[MACE-MPA-0+D3(BJ) (machine-learned potential)] SrAl2TiO6 (R32): formation energy per atom = -3.03 eV atom⁻¹
[PBEsol] fluorite-type cobalt disilicide (Fm-3m): DOS within ~0.2 eV of E_F = 0.338 states/eV per atom, average v_F = 7.527 10⁵ m/s
[r²SCAN] PbF2 (Fm-3m), started as fluorite (remark: doubtful: it includes the strain energy of another functional's geometry): formation energy per atom = -2.59 eV atom⁻¹; vs experiment: formation enthalpy -161.6 kcal/mol (β, 298 K)
[PBEsol] LuY2O4Cl (P4/mmm), at 9 GPa: directionally averaged hole effective mass (harmonic mean) = 1.134 m_e
[PBEsol] AgAlSSe (R3m): minimum optical phonon frequency ω_min at the Γ point (imaginary modes negative) = 41.64 1/cm
[EAM (force field)] MoCo2 (Fd-3m), +1.5% uniaxial strain along [001]: strain energy = 1.324 meV/atom, uniaxial stress (tension positive) = 2.182 GPa
[PBE+D3(BJ)] TiSnS2Se2 (P3m1), -3% biaxial strain in the (0001) plane: perpendicular strain ε_⊥ along the (0001) normal = 1.834 %
[EAM (force field)] TiCo2Al2 (I4/mmm), -1% biaxial strain in the (001) plane: volume = 14.4 Å3/atom
[PBE] YCu4Al8 (I4/mmm), +1.5% uniaxial strain along [110]: DOS within ~0.4 eV of E_F = 0.283 states/eV per atom, strain energy = 1.642 meV/atom, uniaxial stress (tension positive) = 2.350 GPa
[TPSS] NbTa (P4/mmm), on the lattice of ZrTa: DOS within ~0.2 eV of E_F = 1.400 states/eV per atom, average v_F = 4.573 10⁵ m/s
[r²SCAN] La2RuVO6 (P4/mmm) (remark: doubtful): DOS within ~0.2 eV of E_F = 0.455 states/eV per atom, largest local magnetic moment (spin contribution) = 0.362 Bohr magnetons
[LDA] ScGe2SbSe5 (P3m1): formation energy per atom = -0.64 eV atom⁻¹
[PBE+D3(BJ)] NbMo3S4Se4 (Pm): volume = 18.8 Å3/atom
[PBE+U] NaMn4V3O12 (Im-3): largest local magnetic moment (spin contribution) = 3.750 Bohr magnetons
[PET-MAD-S 1.6+D3(BJ) (machine-learned potential)] Mo4S6SeTe (Pm): modulus of rigidity (Hill average) = 37.58 GPa, VRH Young's modulus = 91.50 GPa, Hill-averaged Poisson ratio = 0.217
[PET-MAD-S 1.6 (machine-learned potential)] Hg6SSe5 (P3m1) (remark: without LO-TO splitting): highest phonon wavenumber at q = 0 (without LO–TO splitting) = 239 1/cm